Computed values

When a C dopant on a B site (C_{B}) in CaBSi (P-6m2) (C doping level: 8.33%) is calculated with MN12-SX, the density of states within about 0.4 eV of the Fermi level is 0.253 states/eV per atom.
When the (110) surface of La5CS4 (I4/m) (19.3 Å film) is calculated with vdW-DF2, the work function is 2.91 eV.